DFT results

[PET-OMat-S (machine-learned potential)] Hf5S7Se3 (Cm) (remark: doubtful: it includes the strain energy of another functional's geometry): E_form = -1.51 eV/atom